Simulation summary

Crystal; Symmetry; Case; Theory; Remark; Result
SrCu2O3; Pmmn; -; PBEsol; -; "unit-cell parameter a 3.922 angstrom; unit-cell parameter b 11.44 angstrom; lattice constant c 3.500 angstrom; ρ_calc 5.559 g/cm^3; average nearest-neighbor distance 2.007 angstrom; smallest first-neighbour distance of oxygen 1.885 angstrom"
ScMn2Al5; I4/mmm; -; r2SCAN; -; "unit-cell parameter a 3.975 angstrom; lattice constant c 15.64 angstrom; ρ_calc 3.894 g/cm^3; average nearest-neighbor distance 2.639 angstrom; smallest first-neighbour distance of aluminum 2.582 angstrom; distance from Al to its farthest first-shell neighbor 2.924 angstrom"
Tl2HfBr5I; I4mm; -; r2SCAN+rVV10; -; "unit-cell parameter a 7.353 angstrom; lattice constant c 11.04 angstrom; ρ_calc 6.197 g/cm^3; average nearest-neighbor distance 2.832 angstrom"
In3As2Sb; P-3m1; -; r2SCAN; -; "unit-cell parameter a 4.064 angstrom; lattice constant c 10.38 angstrom; ρ_calc 6.889 g/cm^3; average nearest-neighbor distance 2.860 angstrom; smallest first-neighbour distance of antimony 3.082 angstrom; distance from Sb to its farthest first-shell neighbor 3.082 angstrom"
InGa4P4Sb; Imm2; (001)-plane biaxial strain: -1%; HSE06; -; "unit-cell parameter a 3.949 angstrom; unit-cell parameter b 20.02 angstrom; lattice constant c 5.698 angstrom; ρ_calc 4.713 g/cm^3; average nearest-neighbor distance 2.405 angstrom; smallest first-neighbour distance of antimony 2.608 angstrom"
Mn6SiGeC2; I-42m; (001)-plane biaxial strain: +1%; r2SCAN; -; "unit-cell parameter a 5.295 angstrom; lattice constant c 8.317 angstrom; ρ_calc 6.472 g/cm^3; average nearest-neighbor distance 2.078 angstrom; smallest first-neighbour distance of silicon 2.443 angstrom; distance from Si to its farthest first-shell neighbor 2.647 angstrom"
FePdSe4; C2/m; ferromagnetic alignment; rev-vdW-DF2; -; "unit-cell parameter a 11.89 angstrom; unit-cell parameter b 3.577 angstrom; lattice constant c 6.373 angstrom; ρ_calc 6.915 g/cm^3; average nearest-neighbor distance 2.418 angstrom"
CrMn2Co; Fm-3m; -; PBEsol; doubtful; "unit-cell parameter a 5.632 angstrom; ρ_calc 8.210 g/cm^3; average nearest-neighbor distance 2.439 angstrom; smallest first-neighbour distance of manganese 2.439 angstrom; distance from Mn to its farthest first-shell neighbor 2.439 angstrom"